Calculated properties

According to optB88-vdW//rev-vdW-DF2, MoO2(C5H7O2)2 on the Mo(321) surface precovered with 16.2 B per nm² (1.67 nm² cell, acac: acetylacetonate) (remark: the same calculation in rev-vdW-DF2 missed its lab check on clean surfaces; an adsorbed state may be short-lived; the clean surface was searched harder than the layer; it binds differently on the clean surface) has a change in adsorption energy from the clean surface (positive if weaker) of 2.63 eV.

At the PBEsol on HSE06 geometries level, the potassium–gallium complex (K_i–Ga_Si) in alpha-quartz silica (P3221) (q = +1, S = 1/2, approximately C1 symmetry) (remark: HSE06, which gave the structure, may spread the hole too far) shows a net spin on all the Ga atoms of -0.01 electrons, a net spin on all the K atoms of 0.00 electrons, a net spin on all the O atoms of 1.01 electrons and a net spin on all the Si atoms of -0.01 electrons.

At the harmonic transition-state theory on RPBE//rev-vdW-DF2 level, the reaction Ir(hfac)(CO)2* → Ir(CO)2* + hfac* on Ir(111) precovered with 4.3 C2H5 per nm² (1.61 nm² cell, hfac: hexafluoroacetylacetonate) (remark: the barrier may be too high, as the path starts above the reactants' lowest state; may be too fast, as any rise to the separated fragments isn't counted; the reactant is unbound in this method, so this means little) shows a log10 of the forward rate constant in s⁻¹ (200 °C) of -19.5, a log10 of the forward rate constant in s⁻¹ (300 °C) of -14.0 and a log10 of the forward rate constant in s⁻¹ (400 °C) of -10.1.

According to DFT (r2SCAN), vacancy-assisted tin migration in niobium carbide (NbC) (Fm-3m) (on the Nb sublattice, in a pair with one Nb vacancy) (remark: not checked against measurements) has a solute-vacancy binding energy (positive if they attract) of 0.05 eV.

At the r2SCAN+rVV10 level, a free-standing (101) film of 6 cation layers cut from tetragonal (P42/nmc) Hf0.5Zr0.5O2 (indexed on a 3.6 × 3.6 × 5.2 Å cell, Hf and Zr in alternate planes, bare, doped with 1 Mg for Hf and 1 O vacancy per 45 Å² cell, dopants in the outermost cation layer) (remark: not checked against measurements; the doped film is only metastable) shows a solution energy (taking up rock-salt MgO and giving off monoclinic HfO2) of 0.126 eV per Mg and a change on doping in the vacuum-level step (face near the dopants minus far face) of -0.20 eV.

At the DFT (r2SCAN) level, an In atom (bonded to 6 O; 3.90 Å from the defect) at interstitial H (charge -1; as H on metal; nearest metals In at 1.8 Å, In at 1.9 Å, Zn at 2.2 Å, Zn at 3.5 Å and In at 3.5 Å) in a-InZnO (In:Zn = 5:1) (remark: such values missed their lab check, which had only other elements; a learned potential made the glass; usually not the lowest form at this charge) shows a quadrupole coupling C_Q of ¹¹⁵In of 304 MHz and a field-gradient asymmetry η of 0.82.

According to r2SCAN ΔSCF on r2SCAN+rVV10 geometries, a surface Ga atom (bonded to 3 O, and to I of the adsorbate; 0.2 Å above the adsorbate-free surface's top heavy atom) beside reacted SiH2I2 (split into SiH2 (on O) and 2 × I (on Ga)) on bare (010) β-Ga2O3 (adsorbed at a surface density of 0.73 × 10¹⁴ per cm²) (remark: its lab check passed, but had no case like this; the surface is metastable, as it has a lower form; its calibration, in a metal, may not carry over; other products may be lower) has a core-level Ga 2p3/2 binding energy (from the vacuum level of the adsorbate-free surface, calibrated to one measured line) of 1122.86 eV.

At the binary-encounter-Bethe (BEB) theory on Hartree-Fock orbitals with an ωB97M-V threshold level, gaseous ScO(OH) (name: hydroxooxoscandium) (remark: not checked against measurements) shows a total electron-impact ionization cross section at 10 eV of 0.0428 Å², a total electron-impact ionization cross section at 12 eV of 0.471 Å² and a total electron-impact ionization cross section at 15 eV of 1.50 Å².

At the LAK on r2SCAN geometries level, an H atom (of a hydroxyl; nearest O at 1.027 and 1.59 Å; its O has Ga at 1.91 Å (which has 4 O), Zn at 2.03 Å (4 O), Zn at 2.12 Å (4 O)) at interstitial H (charge -1; as a hydroxyl; nearest metals Zn at 2.5 Å, Ga at 2.5 Å, Zn at 2.5 Å, Ga at 2.6 Å and Ga at 3.0 Å) in a-GaZnO (Ga:Zn = 1:1) (remark: such values missed their lab check, which had only other elements; a learned potential made the glass; metals trap two of the electrons; includes a lasting rearrangement of the glass) shows a quadrupole coupling C_Q of ²H of 0.138 MHz and a field-gradient asymmetry η of 0.03.

According to r2SCAN+rVV10//rev-vdW-DF2, the reaction Ru(CH2CHCHCH2)(PhEt)* → Ru(CH2CHCHCH)(PhEt)* + H* on Ru(10-15) precovered with 11.8 H per nm² (1.69 nm² cell, PhEt: ethylbenzene) (remark: the same calculation in rev-vdW-DF2 missed its lab check on clean surfaces' barriers; the barrier may be too low, as DFT didn't follow the whole path) has an energy of the transition state relative to the gas-phase reactant of -2.86 eV.

According to RPBE on r2SCAN geometries, the Ga primary knock-on atom (PKA) in gallium phosphide (GaP) (F-43m) (E_recoil = 35.7 eV, single run, T = 0 K, N = 144 atoms, CN = 4 (P), PKA direction [1 1 0.17], 28° off the PKA→P bond vector, impact parameter b = 0.5 Å to Ga 3.8 Å ahead) (remark: not checked against measurements; the atoms were still rearranging at a trajectory's end) has an energy stored in the relaxed damage of 7.11 eV.

According to LAK on r2SCAN geometries, an O atom (bonded to 2 In and 2 Zn; 2.65 Å from the defect) at an O vacancy (charge +2; the missing O was bonded to 3 In and 1 Zn; nearest metals In at 2.3 Å, In at 2.3 Å, Zn at 2.5 Å, In at 2.5 Å and Ga at 3.4 Å) in amorphous oxide with a metal composition of In:Ga:Zn = 3:2:1 (remark: such values missed their lab check; a learned potential made the glass; includes a lasting rearrangement of the glass) has a quadrupole coupling C_Q of ¹⁷O of -1.99 MHz.

According to r2SCAN with semicore states, an In atom (bonded to 5 O at 2.06 to 2.32 Å) in amorphous oxide with a metal composition of In:Ga:Zn = 2:3:1 (quenched structure 8, no defects) (remark: such values missed their lab check, which had only other elements; a learned potential made the glass; the sign means little, as η is near 1) has a quadrupole coupling C_Q of ¹¹⁵In of -191 MHz.

At the LAK on r2SCAN geometries level, an In atom (bonded to 6 O at 2.11 to 2.25 Å) in amorphous In-Zn oxide (In:Zn = 2:1) (defect-free, quenched sample 7) (remark: such values missed their lab check, which had only other elements; a learned potential made the glass) shows a quadrupole coupling C_Q of ¹¹⁵In of 119 MHz.

According to r2SCAN on HSE06 geometries, B on Si's site next to Ti on Si's site in beta-Si3N4 (P63/m) (charge 0, spin 1/2, about Cs symmetry, nucleus: N with 3 Si at 1.74 to 1.75 Å, 2.82 Å from the atom with the most spin, mean of 2 alike) has a quadrupole coupling eQVzz/h of ¹⁴N of -1.44 MHz and a net spin on the atom (in its Voronoi cell) of 0.088 electrons.

According to r2SCAN+rVV10, an isolated Sn atom on pristine W2N(001) (tetragonal, prototype β-Mo2N) (remark: this method missed its lab check on metal adatoms; the slab's magnetism may be an artefact; the surface is metastable, as it has a lower form) has an adsorption energy from the free atom (negative if bound) of -4.942 eV.